DFT results

crystal	case	functional	remark	core-level Zn 2p binding-energy shift (relative to its element's mean in the defect-free film) [eV]
low-density amorphous InGaZnO<sub>4</sub> (4.75 g/cm³)	Zn atom (neighbours O at 1.83, 1.88 and 1.88 Å; nearest metal Zn at 2.95 Å; 2.43 Å from the defect) at an O vacancy (charge +2; the missing O was bonded to 2 In and 1 Zn; nearest metals Zn at 2.4 Å, Zn at 2.8 Å, In at 2.9 Å, Ga at 3.9 Å and Zn at 4.0 Å)	HSE06 ΔSCF on r2SCAN geometries	not checked against measurements; a learned potential made the glass; includes a lasting rearrangement of the glass; without the cell's charged background, about 0.2 eV higher per unit of positive charge	0.79